Computed values

- ZnInGaO₄ (R3m, rhombohedral), substitutional Er impurity at the In site, ordered cell, neutral defect: PBEsol (remark: its small supercell probably lowers the symmetry) on-site force constant of Er along the softest direction 8.7 eV/Å², intermediate principal on-site spring constant k$_{mid}$ of erbium 17.2 eV/Å², on-site force constant of Er along the stiffest direction 17.2 eV/Å²
- dried amorphous SiO2, with strained, exposed Si and 1.4 free OH per nm², O atom (in CHO2; bonded to C, and to Si of the surface) of reacted HCOOH (split into CHO2 (on Si) and H (on O)), coverage 0.69 per nm²: HSE06 ΔSCF on r²SCAN+rVV10 geometries (remark: its lab check passed, but had no case like this; one small patch, and a learned potential made the glass; the surface is metastable, as it has a lower form; other products may be lower) O 1s XPS peak position on a binding-energy scale zeroed at the adsorbate-free surface's vacuum level and calibrated with one measured line 539.68 eV, E$_B$(O 1s) − E$_B$(substrate O 1s) 1.52 eV